Computed values

formula	case	functional	remark	result
gaseous WCl5	10 Pa in 100 Pa of N2	unimolecular rate theory on ωB97M(2)//PBE0-D3(BJ)	the same calculation in ωB97M-V missed its lab check on main-group rates; spin-orbit coupling is treated only roughly	log10 of the upper limit to the total single-step unimolecular decomposition rate in s⁻¹ at 100 °C -20.8; log10 of the upper limit to the total single-step unimolecular decomposition rate in s⁻¹ at 200 °C -12.9; log10 of the upper limit to the total single-step unimolecular decomposition rate in s⁻¹ at 300 °C -7.9; log10 of the upper limit to the total single-step unimolecular decomposition rate in s⁻¹ at 400 °C -4.4; T at which k_uni,max = 0.01 s⁻¹ (upper bound, all one-step unimolecular decomposition channels) 500 °C
gaseous MoO2Cl2	10 Pa in 100 Pa of N2	unimolecular rate theory on CCSD(T)//PBE0-D3(BJ)	the same calculation in ωB97M-V missed its lab check on main-group rates	log10 of the upper limit to the total single-step unimolecular decomposition rate in s⁻¹ at 100 °C -39.3; log10 of the upper limit to the total single-step unimolecular decomposition rate in s⁻¹ at 200 °C -27.8; log10 of the upper limit to the total single-step unimolecular decomposition rate in s⁻¹ at 300 °C -20.5; log10 of the upper limit to the total single-step unimolecular decomposition rate in s⁻¹ at 400 °C -15.4
gaseous MoOCl3	10 Pa in 100 Pa of N2	unimolecular rate theory on PBE0-D3(BJ)	the same calculation in ωB97M-V missed its lab check on main-group rates; faster routes may be missing	log10 of the upper limit to the total single-step unimolecular decomposition rate in s⁻¹ at 100 °C -29.6; log10 of the upper limit to the total single-step unimolecular decomposition rate in s⁻¹ at 200 °C -19.8; log10 of the upper limit to the total single-step unimolecular decomposition rate in s⁻¹ at 300 °C -13.9; log10 of the upper limit to the total single-step unimolecular decomposition rate in s⁻¹ at 400 °C -9.9; T at which k_uni,max = 0.01 s⁻¹ (upper bound, all one-step unimolecular decomposition channels) 780 °C
gaseous MoH2(EtCp)2	10 Pa in 100 Pa of N2	unimolecular rate theory on r²SCAN-D4//PBE0-D3(BJ)	the same calculation in ωB97M-V missed its lab check on main-group rates; the fastest channel needs a change of spin, so may be far slower	log10 of the upper limit to the total single-step unimolecular decomposition rate in s⁻¹ at 100 °C 1.9; log10 of the upper limit to the total single-step unimolecular decomposition rate in s⁻¹ at 200 °C 5.2; log10 of the upper limit to the total single-step unimolecular decomposition rate in s⁻¹ at 300 °C 6.6; log10 of the upper limit to the total single-step unimolecular decomposition rate in s⁻¹ at 400 °C 6.8
gaseous Al(CH2CHCH2)Cl2	10 Pa in 100 Pa of N2	unimolecular rate theory on ωB97M(2)//PBE0-D3(BJ)	the same calculation in ωB97M-V missed its lab check on main-group rates	log10 of the upper limit to the total single-step unimolecular decomposition rate in s⁻¹ at 100 °C -15.0; log10 of the upper limit to the total single-step unimolecular decomposition rate in s⁻¹ at 200 °C -9.1; log10 of the upper limit to the total single-step unimolecular decomposition rate in s⁻¹ at 300 °C -5.3; log10 of the upper limit to the total single-step unimolecular decomposition rate in s⁻¹ at 400 °C -2.5; T at which k_uni,max = 0.01 s⁻¹ (upper bound, all one-step unimolecular decomposition channels) 420 °C
gaseous Nb((CH3)3CN)(N(CH3)2)3	10 Pa in 100 Pa of N2	unimolecular rate theory on r²SCAN-D4//PBE0-D3(BJ)	the same calculation in ωB97M-V missed its lab check on main-group rates	log10 of the upper limit to the total single-step unimolecular decomposition rate in s⁻¹ at 100 °C -12.2; log10 of the upper limit to the total single-step unimolecular decomposition rate in s⁻¹ at 200 °C -6.4; log10 of the upper limit to the total single-step unimolecular decomposition rate in s⁻¹ at 300 °C -2.1; log10 of the upper limit to the total single-step unimolecular decomposition rate in s⁻¹ at 400 °C 1.1; T at which k_uni,max = 0.01 s⁻¹ (upper bound, all one-step unimolecular decomposition channels) 300 °C
gaseous OCHCHCO	10 Pa in 100 Pa of N2	unimolecular rate theory on CCSD(T)//PBE0-D3(BJ)	the same calculation in ωB97M-V missed its lab check on main-group rates; faster routes may be missing; the fastest channel needs a change of spin, so may be far slower; a species has a lower, rearranged form	log10 of the upper limit to the total single-step unimolecular decomposition rate in s⁻¹ at 100 °C -25.7; log10 of the upper limit to the total single-step unimolecular decomposition rate in s⁻¹ at 200 °C -17.0; log10 of the upper limit to the total single-step unimolecular decomposition rate in s⁻¹ at 300 °C -11.5; log10 of the upper limit to the total single-step unimolecular decomposition rate in s⁻¹ at 400 °C -7.6; T at which k_uni,max = 0.01 s⁻¹ (upper bound, all one-step unimolecular decomposition channels) 645 °C
gaseous SiBrCl3	10 Pa in 100 Pa of N2	unimolecular rate theory on r²SCAN-D4//PBE0-D3(BJ)	the same calculation in ωB97M-V missed its lab check on main-group rates	log10 of the upper limit to the total single-step unimolecular decomposition rate in s⁻¹ at 100 °C -34.7; log10 of the upper limit to the total single-step unimolecular decomposition rate in s⁻¹ at 200 °C -24.1; log10 of the upper limit to the total single-step unimolecular decomposition rate in s⁻¹ at 300 °C -17.4; log10 of the upper limit to the total single-step unimolecular decomposition rate in s⁻¹ at 400 °C -12.8